r2SCAN predicts that Zr3WRe5 (space group R-3) has a bulk modulus of 258 GPa.

r2SCAN gives Cr2AgSe4 (space group R-3m, rhombohedral) a bulk modulus of 51 GPa.

r2SCAN predicts that PdRe2Ta5 (space group P4/mmm, tetragonal) has a bulk modulus of 250 GPa.

r2SCAN predicts that Ca2ZnTiO5 (space group Ima2) has a bulk modulus of 133 GPa.

r2SCAN gives Ga3Rh10Ti7 (space group Cm, monoclinic) a bulk modulus of 208 GPa.

r2SCAN+rVV10 predicts that Cd2MgSe3 (space group Imm2, orthorhombic) has a bulk modulus of 53 GPa.

r2SCAN+rVV10 predicts that In2Cd13Se16 (space group I-42m, tetragonal) has a bulk modulus of 43 GPa.

r2SCAN+rVV10 gives La2TlKSe4 (space group R-3m, rhombohedral) a bulk modulus of 39 GPa.

r2SCAN gives LaAl3C3 (space group Pnma) a bulk modulus of 147 GPa.

r2SCAN+rVV10 gives GaIn3O6 (space group Ia-3, cubic) a bulk modulus of 182 GPa.

r2SCAN gives CaBaCsH3S (space group I4mm, tetragonal) a bulk modulus of 20 GPa.

r2SCAN gives In3Zn10Au14Li (space group P63/mmc, hexagonal) a bulk modulus of 113 GPa.